Calculated properties

Calculations on near-interface V_O for SiO2 on the polar c-plane faces of 4H-SiC (3.1 Å into the amorphous SiO2 from interface 1, the Si face, (0001), of 4H-SiC against SiO2, total charge 0, reaction: Si-Si + NH3 → Si-NH2 + H-Si) with r2SCAN+rVV10 (remark: one path at one site in one model; the bonds that change differ from those named; an end point may not be fully relaxed; the reactants have a lower arrangement; not checked against measurements) yield a formation energy of the initial state from the neutral site and gas-phase NH3 of 0.38 eV.
Calculations on the reaction SiH4(a) + Cl(a) → SiH3(a) + HCl(a) on Si-terminated (112) tetragonal WSi2 precovered to 8.0 Cl per nm² (1.24 nm² cell) with optB88-vdW//rev-vdW-DF2 (remark: the same calculation in rev-vdW-DF2 missed its lab check on clean surfaces' barriers; the layer has a lower arrangement that the search missed; the barrier may be too high, as the path starts above the reactants' lowest state; the surface itself rearranges; the layer rearranges into a higher form than its reference, and a lower one may exist; may include a further rebuilding of the surface) yield a ΔEa,app (covered − clean), with gas-phase reference states of 1.47 eV.
With DD-PBE0 on HSE06 geometries, we obtain for Sc on Mg's site in MgO in Fm-3m (charge 0, spin 1/2, about D4h symmetry, nucleus: O with 6 Mg at 2.09 to 2.11 Å, 4.71 Å from the atom with the most spin, mean of 8 alike) an isotropic ¹⁷O HFCC of -0.92 MHz, an anisotropic ¹⁷O hyperfine coupling constant b (A∥ = a + 2b) of -0.16 MHz, a quadrupolar coupling constant χ of oxygen-17 of 0.19 MHz and a net unpaired spin inside the atomic Voronoi polyhedron of 0.001 electrons.
Calculations on a single Na adatom on Si(111), with one H on each top Si atom with transition-state theory on HSE06//r2SCAN+rVV10 with r2SCAN+rVV10's prefactor (remark: the same calculation in r2SCAN+rVV10 missed its lab check on barriers; the program warned about an electronic state) yield a site-to-site jump frequency per path along the easiest direction at 25 °C of 3.8e+09 s⁻¹, a site-to-site jump frequency per path along the easiest direction at 100 °C of 1.4e+10 s⁻¹ and a site-to-site jump frequency per path along the easiest direction at 250 °C of 6.5e+10 s⁻¹.
With ωB97X-D3(BJ), we obtain for the protolytic cleavage of a ligand from RhF6 by (CH3)3CNH2 yielding Rh((CH3)3CNH)F5 and HF in the gas phase a length of the reacting Rh–F bond in the first reactant of 1.81 Å, a Mayer's bond order for the reacting rhodium-fluorine bond in the first-listed reactant of 0.90, a Rh Hirshfeld charge (first reactant) of 1.05 e, a r(H-N) for the reacting bond of reactant 2 of 1.02 Å and a Mayer bond order of the reacting H-N bond in the second reactant of 0.99.
With PW6B95-D3(BJ)//ωB97X-D3(BJ), we obtain for the product complex of the gas-phase protolysis Rh(EtCp)(chd) + N2H4 → Rh(NH2NH)(chd) + EtCpH (singlet; EtCpH: 1-ethylcyclopentadiene, chd: 1,3-cyclohexadiene) (remark: not checked against measurements) an enthalpy relative to the separated reactants at 298 K of 115.3 kJ mol⁻¹.
Calculations on the band of the symmetric N-H stretch of hydrogen-bonded NH2 bonded to Si (one mode per cell) at the reacting site before the step N-H* + Hf(NMe2)4 → N-Hf(NMe2)3* + HNMe2 on amorphous Si3N4 with 4.3 NH2 and 4.3 NH per nm² (1.2 nm² cell) with r2SCAN+rVV10 (remark: such values missed their lab check in r2SCAN+rVV10; one small patch, and a learned potential made the glass; rough for a hydrogen-bonded group) yield a fundamental frequency in the Morse oscillator model of 3354 cm⁻¹.
With r2SCAN meta-GGA, we obtain for a Zn atom (bonded to 4 O; 3.62 Å from the defect) at an O vacancy holding one H (charge -1; as H on metal; the missing O was bonded to 1 In, 1 Ga and 1 Zn; nearest metals Ga at 1.8 Å, Zn at 1.9 Å, Zn at 2.5 Å, In at 2.7 Å and Ga at 3.6 Å) in amorphous In-Ga-Zn oxide (In:Ga:Zn = 2:1:2) (remark: such values missed their lab check; a learned potential made the glass; it may ionize in a larger cell; metals trap two of the electrons, and in HSE06 such forms are almost never as stable as charge +1) a ⁶⁷Zn quadrupolar coupling constant C_Q of 19.6 MHz and a quadrupolar asymmetry of 0.63.
With optB88-vdW//rev-vdW-DF2, we obtain for Al(C2H5) on the Al/Cu-terminated (101) facet of the θ phase of CuAl2 (remark: the same calculation in rev-vdW-DF2 missed its lab check) an energy of formation from Al(s), CH4(g) and H2(g) of 0.85 eV.
Calculations on the reactant complex of the gas-phase protolysis Cu(iPr-amd) + (CH3)3CNH2 → Cu((CH3)3CNH) + HiPr-amd (singlet; HiPr-amd: N,N'-diisopropylacetamidine, iPr-amd: N,N'-diisopropylacetamidinate) with r2SCAN-D4//ωB97X-D3(BJ) (remark: not checked against measurements) yield an enthalpy relative to the separated reactants at 298 K of -162.2 kJ mol⁻¹.
Calculations on a C atom (bonded to O and 3 C) of gaseous tert-butanol (tBuOH) (isolated molecule) with CCSD(T) with a fixed core hole on r2SCAN+rVV10 geometries yield a carbon 1s core-electron binding energy shift (ΔCEBE) from C bonded to 4 H in gaseous CH4 of 1.27 eV.
With LAK on r2SCAN geometries, we obtain for an O atom (bonded to 3 Ga; 3.93 Å from the defect) at interstitial H (charge +1; as a hydroxyl; nearest metals Ga at 2.4 Å, Ga at 2.4 Å, Ga at 2.6 Å, Ga at 2.7 Å and Ga at 3.4 Å) in amorphous form of Ga2O3 (remark: such values missed their lab check; a learned potential made the glass) a ¹⁷O quadrupole coupling constant (C_Q) of 5.59 MHz.
With HSE06 on r2SCAN geometries, we obtain for an O atom (bonded to 2 In and 1 Ga at 1.82 to 2.13 Å) in a-InGaZnO (In:Ga:Zn = 10:1:1) (defect-free, quenched sample 5) (remark: such values missed their lab check; a learned potential made the glass) a ¹⁷O quadrupole coupling constant (C_Q) of 5.99 MHz.
With r2SCAN with HSE06 band edges, we obtain for the point defect Cl_i in luzonite-type AlAs4Ga3 (an ordered alloy, in the growth that favours it most, with chemical potentials relative to the elements of -1.96 eV for Cl) (remark: a lower state may be missing; not checked against measurements) an E_form at the VBM (q = +1) of 2.88 eV, an E_form at the VBM (q = 0) of 4.08 eV, an E_form at the VBM (q = -1) of 4.81 eV and a formation energy (EF = Eg/2) of 3.71 eV.
With ωB97M-V/C-PCM//B3LYP-D4, we obtain for the Si(SiH3)F2-H + HO2⁻ reaction (aqueous Si-H oxidation, cluster model of Si) (3 further explicit waters, etchant at 1 mol/L, multistep oxidation) (remark: this method missed its lab check; probably too high, as this functional overestimates saddles with a long O-O bond) a log₁₀(k_TST/s⁻¹) per bond (25 °C, [etchant] = 1 M) of -0.9.
With HSE06 on r2SCAN geometries, we obtain for a Ga atom (bonded to 4 O; 2.81 Å from the defect) at an O vacancy holding two H (charge 0; as two H on metals; the missing O was bonded to 2 Ga and 1 Zn; nearest metals Ga at 1.7 Å, Zn at 1.8 Å, Ga at 2.1 Å, Ga at 3.0 Å and Ga at 3.3 Å) in amorphous Ga-Zn-O with Ga:Zn = 2:1 (remark: such values missed their lab check; a learned potential made the glass; the sign means little, as η is near 1) a C_Q(⁷¹Ga) of 15.6 MHz.